Simulation summary

According to r2SCAN, orthorhombic lithium copper vanadate has an RMS atomic displacement (Li, a axis, 298 K) of 0.111 Å, a u_rms(Li) along b at 298 K of 0.119 Å, a u_rms,∥c(Li, 298 K) of 0.148 Å, an RMS atomic displacement (Cu, a axis, 298 K) of 0.066 Å, a u_rms(Cu) along b at 298 K of 0.066 Å and a u_rms,∥c(Cu, 298 K) of 0.104 Å. At the r2SCAN level, Sr2AgAuO4 [C2/m] shows an RMS atomic displacement (Au, a axis, 298 K) of 0.074 Å, a u_rms(Au) along b at 298 K of 0.072 Å, a u_rms,∥c(Au, 298 K) of 0.083 Å, an RMS atomic displacement (O, a axis, 298 K) of 0.093 Å, a u_rms(O) along b at 298 K of 0.091 Å and a u_rms,∥c(O, 298 K) of 0.108 Å. At the r2SCAN level, Na3NpO4(OH)2·2H2O [P21/c] shows an RMS atomic displacement (Na, a axis, 298 K) of 0.155 Å, a u_rms(Na) along b at 298 K of 0.146 Å, a u_rms,∥c(Na, 298 K) of 0.130 Å, an RMS atomic displacement (Np, a axis, 298 K) of 0.095 Å, a u_rms(Np) along b at 298 K of 0.091 Å and a u_rms,∥c(Np, 298 K) of 0.089 Å. At the r2SCAN level, CsK2PdF5 [P4/mbm] shows a u_rms,∥c(F, 298 K) of 0.144 Å and a u_rms of F perpendicular to c at 298 K of 0.155 Å. According to r2SCAN+U, Ba2YFeO5 [P2_1/c] has an RMS atomic displacement (Ba, a axis, 298 K) of 0.089 Å, a u_rms(Ba) along b at 298 K of 0.106 Å, a u_rms,∥c(Ba, 298 K) of 0.099 Å, an RMS atomic displacement (Y, a axis, 298 K) of 0.083 Å, a u_rms(Y) along b at 298 K of 0.066 Å and a u_rms,∥c(Y, 298 K) of 0.075 Å. At the r2SCAN level, Fe3AlC [R-3m] shows a u_rms,∥c(Fe, 298 K) of 0.070 Å, a u_rms of Fe perpendicular to c at 298 K of 0.070 Å, a u_rms,∥c(Al, 298 K) of 0.091 Å, a u_rms of Al perpendicular to c at 298 K of 0.075 Å, a u_rms,∥c(C, 298 K) of 0.061 Å and a u_rms of C perpendicular to c at 298 K of 0.062 Å. At the r2SCAN level, CdBeSe2 [Pna2_1] shows an RMS atomic displacement (Cd, a axis, 298 K) of 0.121 Å, a u_rms(Cd) along b at 298 K of 0.116 Å, a u_rms,∥c(Cd, 298 K) of 0.117 Å, an RMS atomic displacement (Be, a axis, 298 K) of 0.106 Å, a u_rms(Be) along b at 298 K of 0.105 Å and a u_rms,∥c(Be, 298 K) of 0.104 Å. At the r2SCAN level, K2Cu3US5 [Cmcm] shows an RMS atomic displacement (U, a axis, 298 K) of 0.074 Å, a u_rms(U) along b at 298 K of 0.097 Å, a u_rms,∥c(U, 298 K) of 0.082 Å, an RMS atomic displacement (S, a axis, 298 K) of 0.098 Å, a u_rms(S) along b at 298 K of 0.104 Å and a u_rms,∥c(S, 298 K) of 0.098 Å. At the r2SCAN+U level, 6H-Ba3CoSb2O9 shows a u_rms,∥c(Ba, 298 K) of 0.094 Å, a u_rms of Ba perpendicular to c at 298 K of 0.084 Å, a u_rms,∥c(Co, 298 K) of 0.072 Å, a u_rms of Co perpendicular to c at 298 K of 0.071 Å, a u_rms,∥c(Sb, 298 K) of 0.059 Å and a u_rms of Sb perpendicular to c at 298 K of 0.064 Å. According to r2SCAN+U, Cu2InCrO4 [P-3m1] has a u_rms,∥c(Cu, 298 K) of 0.063 Å, a u_rms of Cu perpendicular to c at 298 K of 0.128 Å, a u_rms,∥c(In, 298 K) of 0.089 Å, a u_rms of In perpendicular to c at 298 K of 0.063 Å, a u_rms,∥c(Cr, 298 K) of 0.065 Å and a u_rms of Cr perpendicular to c at 298 K of 0.061 Å. According to r2SCAN, Ba3Zr2TiO9 [P-3m1] has a u_rms,∥c(Ba, 298 K) of 0.079 Å, a u_rms of Ba perpendicular to c at 298 K of 0.078 Å, a u_rms,∥c(Zr, 298 K) of 0.055 Å, a u_rms of Zr perpendicular to c at 298 K of 0.056 Å, a u_rms,∥c(Ti, 298 K) of 0.065 Å and a u_rms of Ti perpendicular to c at 298 K of 0.064 Å. According to r2SCAN, Li5ReO6 [C2/m] has an RMS atomic displacement (O, a axis, 298 K) of 0.077 Å, a u_rms(O) along b at 298 K of 0.076 Å and a u_rms,∥c(O, 298 K) of 0.078 Å. According to r2SCAN+rVV10, Sr2VS4 [Pnn2] has an RMS atomic displacement (S, a axis, 298 K) of 0.123 Å, a u_rms(S) along b at 298 K of 0.125 Å and a u_rms,∥c(S, 298 K) of 0.121 Å. According to r2SCAN, aeschynite-type calcium metatantalate has an RMS atomic displacement (Ca, a axis, 298 K) of 0.089 Å, a u_rms(Ca) along b at 298 K of 0.077 Å, a u_rms,∥c(Ca, 298 K) of 0.073 Å, an RMS atomic displacement (Ta, a axis, 298 K) of 0.057 Å, a u_rms(Ta) along b at 298 K of 0.060 Å and a u_rms,∥c(Ta, 298 K) of 0.060 Å. According to r2SCAN+U, paramontroseite vanadium dioxide has an RMS atomic displacement (V, a axis, 298 K) of 0.064 Å, a u_rms(V) along b at 298 K of 0.063 Å, a u_rms,∥c(V, 298 K) of 0.072 Å, an RMS atomic displacement (O, a axis, 298 K) of 0.072 Å, a u_rms(O) along b at 298 K of 0.070 Å and a u_rms,∥c(O, 298 K) of 0.079 Å. According to r2SCAN, trisodium borate [P2_1/c] has an RMS atomic displacement (O, a axis, 298 K) of 0.099 Å, a u_rms(O) along b at 298 K of 0.116 Å and a u_rms,∥c(O, 298 K) of 0.113 Å. At the r2SCAN level, Ba2CuO2F2 [I4/mmm] shows a u_rms,∥c(Ba, 298 K) of 0.077 Å, a u_rms of Ba perpendicular to c at 298 K of 0.081 Å, a u_rms,∥c(Cu, 298 K) of 0.084 Å, a u_rms of Cu perpendicular to c at 298 K of 0.064 Å, a u_rms,∥c(O, 298 K) of 0.107 Å and a u_rms of O perpendicular to c at 298 K of 0.078 Å. According to r2SCAN+U, tavorite-type lithium cobalt fluorosulfate has an RMS atomic displacement (F, a axis, 298 K) of 0.107 Å, a u_rms(F) along b at 298 K of 0.104 Å and a u_rms,∥c(F, 298 K) of 0.084 Å. According to r2SCAN+rVV10, Bi3GaS6 [Cmc2_1] has an RMS atomic displacement (S, a axis, 298 K) of 0.106 Å, a u_rms(S) along b at 298 K of 0.108 Å and a u_rms,∥c(S, 298 K) of 0.103 Å. At the r2SCAN level, Ba3MgIr2O9 [P-3m1] shows a u_rms,∥c(Ba, 298 K) of 0.072 Å, a u_rms of Ba perpendicular to c at 298 K of 0.073 Å, a u_rms,∥c(Mg, 298 K) of 0.074 Å, a u_rms of Mg perpendicular to c at 298 K of 0.074 Å, a u_rms,∥c(Ir, 298 K) of 0.049 Å and a u_rms of Ir perpendicular to c at 298 K of 0.050 Å. At the r2SCAN level, YScN2 [R-3m] shows a u_rms,∥c(Y, 298 K) of 0.059 Å, a u_rms of Y perpendicular to c at 298 K of 0.053 Å, a u_rms,∥c(Sc, 298 K) of 0.058 Å, a u_rms of Sc perpendicular to c at 298 K of 0.067 Å, a u_rms,∥c(N, 298 K) of 0.066 Å and a u_rms of N perpendicular to c at 298 K of 0.067 Å. At the r2SCAN level, Sc4SbN3 [P6_3/mmc] shows a u_rms,∥c(Sc, 298 K) of 0.060 Å, a u_rms of Sc perpendicular to c at 298 K of 0.060 Å, a u_rms,∥c(Sb, 298 K) of 0.061 Å, a u_rms of Sb perpendicular to c at 298 K of 0.078 Å, a u_rms,∥c(N, 298 K) of 0.067 Å and a u_rms of N perpendicular to c at 298 K of 0.064 Å. At the r2SCAN+U level, NiPdV2O8 [P-3m1] shows a u_rms,∥c(Ni, 298 K) of 0.070 Å, a u_rms of Ni perpendicular to c at 298 K of 0.079 Å, a u_rms,∥c(Pd, 298 K) of 0.062 Å, a u_rms of Pd perpendicular to c at 298 K of 0.058 Å, a u_rms,∥c(V, 298 K) of 0.074 Å and a u_rms of V perpendicular to c at 298 K of 0.061 Å. According to r2SCAN, Gd6BiO12 [R-3] has a u_rms,∥c(Gd, 298 K) of 0.065 Å, a u_rms of Gd perpendicular to c at 298 K of 0.068 Å, a u_rms,∥c(Bi, 298 K) of 0.058 Å, a u_rms of Bi perpendicular to c at 298 K of 0.055 Å, a u_rms,∥c(O, 298 K) of 0.081 Å and a u_rms of O perpendicular to c at 298 K of 0.082 Å. At the r2SCAN level, Ta4NiP [P4/mcc] shows a u_rms,∥c(Ta, 298 K) of 0.059 Å, a u_rms of Ta perpendicular to c at 298 K of 0.056 Å, a u_rms,∥c(Ni, 298 K) of 0.053 Å, a u_rms of Ni perpendicular to c at 298 K of 0.058 Å, a u_rms,∥c(P, 298 K) of 0.062 Å and a u_rms of P perpendicular to c at 298 K of 0.061 Å. According to r2SCAN+rVV10, InAl2As3 [Cc] has an RMS atomic displacement (As, a axis, 298 K) of 0.090 Å, a u_rms(As) along b at 298 K of 0.090 Å and a u_rms,∥c(As, 298 K) of 0.093 Å. According to r2SCAN, KLuP2O7 [P21/c] has an RMS atomic displacement (P, a axis, 298 K) of 0.094 Å, a u_rms(P) along b at 298 K of 0.087 Å, a u_rms,∥c(P, 298 K) of 0.092 Å, an RMS atomic displacement (O, a axis, 298 K) of 0.124 Å, a u_rms(O) along b at 298 K of 0.124 Å and a u_rms,∥c(O, 298 K) of 0.132 Å. At the r2SCAN level, BaSnSi2O6 [Cmcm] shows an RMS atomic displacement (Si, a axis, 298 K) of 0.072 Å, a u_rms(Si) along b at 298 K of 0.075 Å, a u_rms,∥c(Si, 298 K) of 0.067 Å, an RMS atomic displacement (O, a axis, 298 K) of 0.100 Å, a u_rms(O) along b at 298 K of 0.102 Å and a u_rms,∥c(O, 298 K) of 0.101 Å. According to r2SCAN, Ag5MgSbO6 [P-31c] has a u_rms,∥c(Ag, 298 K) of 0.124 Å, a u_rms of Ag perpendicular to c at 298 K of 0.104 Å, a u_rms,∥c(Mg, 298 K) of 0.087 Å, a u_rms of Mg perpendicular to c at 298 K of 0.084 Å, a u_rms,∥c(Sb, 298 K) of 0.064 Å and a u_rms of Sb perpendicular to c at 298 K of 0.071 Å. According to r2SCAN, AgScP2O7 [P2_1/c] has an RMS atomic displacement (P, a axis, 298 K) of 0.074 Å, a u_rms(P) along b at 298 K of 0.079 Å, a u_rms,∥c(P, 298 K) of 0.076 Å, an RMS atomic displacement (O, a axis, 298 K) of 0.106 Å, a u_rms(O) along b at 298 K of 0.101 Å and a u_rms,∥c(O, 298 K) of 0.106 Å. At the r2SCAN+U level, AgMnF4 [P2_1/c] shows an RMS atomic displacement (Ag, a axis, 298 K) of 0.184 Å, a u_rms(Ag) along b at 298 K of 0.172 Å, a u_rms,∥c(Ag, 298 K) of 0.153 Å, an RMS atomic displacement (Mn, a axis, 298 K) of 0.103 Å, a u_rms(Mn) along b at 298 K of 0.089 Å and a u_rms,∥c(Mn, 298 K) of 0.094 Å. At the r2SCAN level, Ba4InNbO8 [Cmmm] shows an RMS atomic displacement (Nb, a axis, 298 K) of 0.058 Å, a u_rms(Nb) along b at 298 K of 0.069 Å, a u_rms,∥c(Nb, 298 K) of 0.058 Å, an RMS atomic displacement (O, a axis, 298 K) of 0.104 Å, a u_rms(O) along b at 298 K of 0.095 Å and a u_rms,∥c(O, 298 K) of 0.106 Å.